HSE06 run on non-crystalline In–Ga–Zn oxide with [In]:[Ga]:[Zn] = 1:1:2, O vacancy (charge +1; the missing O was bonded to 2 Ga and 1 Zn; nearest metals Ga at 1.9 Å, Zn at 2.3 Å, Ga at 2.4 Å, Zn at 3.1 Å and Ga at 3.5 Å) (remark: not checked against measurements; a learned potential made the glass) finished: energy of charge state q minus the mean energy of states q−1 and q+1 (q is never stable when positive) = 0.09 eV
HSE06 run on amorphous InGaZnO4, O vacancy holding one H (charge 0; as H on metal; the missing O was bonded to 1 In, 1 Ga and 2 Zn; nearest metals Zn at 2.0 Å, Zn at 2.0 Å, Ga at 2.5 Å, In at 2.6 Å and Ga at 3.3 Å) (remark: not checked against measurements; a learned potential made the glass) finished: energy of charge state q minus the mean energy of states q−1 and q+1 (q is never stable when positive) = 0.96 eV